DFT results

Q: What does TM give for Y2CdAg (space group Fm-3m) (remark: doubtful: it includes the strain energy of another functional's geometry)?
A: The formation enthalpy is -0.29 eV atom⁻¹.

Task: estimate the DFT-r2SCAN result for Ge3Si3Y2 (space group C2/m, monoclinic) (superlattice with a 2 + 2 repeat).
Answer: formation enthalpy -0.41 eV atom⁻¹

Q: What does DFT-r2SCAN give for intermetallic Nb2CoIrNi8 (space group P-4m2, tetragonal) (superlattice with a 1 + 1 repeat)?
A: The mean density of states in a window of roughly ±0.4 eV centred on EF is 0.758 states/eV per atom, the spin polarisation near the Fermi level is -23.74 % and the max. atomic spin moment ms is 1.851 μB.

Task: estimate the PET-OMAD-S (machine-learned potential) result for V3Ru (space group Cmcm).
Answer: average volume per atom 12.9 Å³ per atom

Task: estimate the rev-vdW-DF2 result for a 2D sheet of Bi2Po2S (bilayer, parallel stacking, Po over Bi).
Answer: electron affinity 4.60 eV

Task: estimate the DFT-HSE06 result for Cr3Mo3Si2 (chromium molybdenum silicide) (space group R32, rhombohedral) (superlattice with a 1 + 1 repeat).
Answer: mean density of states in a window of roughly ±0.4 eV centred on EF 0.420 states/eV per atom

Task: estimate the BLYP result for intermetallic PtRhIn4 (space group Pmmn, orthorhombic) (superlattice with a 2 + 2 repeat) (remark: doubtful: it includes the strain energy of another functional's geometry).
Answer: formation enthalpy -0.29 eV atom⁻¹

Task: estimate the optPBE-vdW result for RhSn2 (space group Cmce).
Answer: mean density of states in a window of roughly ±0.4 eV centred on EF 0.377 states/eV per atom

Task: estimate the DFT-r2SCAN result for Pb2CdSnS4 (lead cadmium tin sulfide) (space group P2/m, monoclinic).
Answer: D_calc 6.576 g/cm³, average nearest-neighbor distance 2.853 Å, a-axis length 7.091 Å, cell length b 4.097 Å, c 7.134 Å and cell angle beta (conventional cell) 109.5 degrees

Q: What does r2SCAN+D3(BJ) give for ZrTiS4 (space group C2/m)?
A: The formation enthalpy is -1.71 eV atom⁻¹.

Task: estimate the DFT-HSE06 result for Mn2CoNiSi2 (manganese cobalt nickel silicide) (space group P21/c, monoclinic) (superlattice with a 2 + 2 repeat).
Answer: computed band gap Eg 0.00 eV

Q: What does DFT-HSE06 give for BaSrO2 (barium strontium oxide) (space group P-6m2, hexagonal) (superlattice with a 3 + 3 repeat)?
A: The bulk elastic modulus is 81 GPa.

Task: estimate the mBEEF result for intermetallic TaFe4Zn (space group F-43m, cubic).
Answer: computed band gap Eg 0.00 eV

Q: What does PET-OMat-S (machine-learned potential) give for BiCd4Cs4P2Sb (space group P4mm, tetragonal) (superlattice with a 1 + 1 repeat)?
A: The GH is 9.95 GPa, the polycrystalline Young's modulus (Hill) is 24.20 GPa, the elastic stiffness coefficient c11 is 36.52 GPa, the elastic stiffness coefficient c12 is 8.63 GPa, the elastic stiffness coefficient c13 is 8.65 GPa and the elastic stiffness coefficient c33 is 14.82 GPa.

Q: What does PET-OMat-S (machine-learned potential) give for intermetallic Fe6AlGa (space group Pmmm, orthorhombic) (superlattice with a 3 + 3 repeat)?
A: The average volume per atom is 11.8 Å³ per atom.

Task: estimate the DFT-r2SCAN result for CaScCuSe3 (calcium scandium copper selenide) (space group P21/m, monoclinic).
Answer: formation enthalpy -1.65 eV atom⁻¹

Task: estimate the DFT-PBEsol result for wurtzite germanium carbide (space group P63mc, hexagonal).
Answer: GH 154.2 GPa, polycrystalline Young's modulus (Hill) 362.3 GPa, elastic stiffness coefficient c11 413.3 GPa, elastic stiffness coefficient c12 92.28 GPa, elastic stiffness coefficient c13 48.15 GPa and elastic stiffness coefficient c33 466.9 GPa

Q: What does DFT-r2SCAN give for Nb4S3Se3 (space group Pm, monoclinic) (superlattice with a 1 + 1 repeat)?
A: The average nearest-neighbor distance around Se (CN = 3) is 2.603 Å.

Q: What does DFT-r2SCAN give for intermetallic Nb2NiPt (space group P2/m, monoclinic) (superlattice with a 4 + 4 repeat)?
A: The formation enthalpy is -0.39 eV atom⁻¹.

Q: What does RPA@r2SCAN give for HfMn2As2 (space group I4/mmm)?
A: The formation enthalpy is -0.28 eV atom⁻¹.

Task: estimate the DFT-r2SCAN result for a 2D sheet of Mn2Ga2Se5 (manganese gallium selenide) (remark: not the ground state).
Answer: magnetic moment per atom 1.11 μB/atom

Q: What does DFT-r2SCAN give for Ca2CuZn4Ge3 (space group P-4m2)?
A: The computed band gap Eg is 0.00 eV.

Q: What does DFT-HSE06 give for a sheet of NpO2F2 (two layers, parallel, O over F)?
A: The electron affinity is 6.05 eV.

Q: What does BEEF-vdW give for Ru2Al3 (space group I4/mmm)?
A: The mean density of states in a window of roughly ±0.4 eV centred on EF is 0.339 states/eV per atom.